Simulation summary

monoclinic TmP5 in #11, (10-1)-oriented surface, terminated by P over TmP2 by r²SCAN → outer atoms move out from slab middle (P) 0.22 Å
SrCaRu in C2/m by r2SCAN+rVV10 → energy of formation 0.11 eV per atom
orthorhombic Au2O3 in #43, self-trapped electron by r²SCAN (remark: no self-trapped carrier was found) → trapping energy 0.00 eV
EuCu in Pnma by r²SCAN → site moments (Eu) 6.86 μB